First-principles data

With DFT (r2SCAN), we obtain for the Ru-Ag-Cu compound Ru₂AgCu₃ [Amm2] an average DOS within approximately ±0.2 eV of the Fermi level of 1.050 states/eV per atom.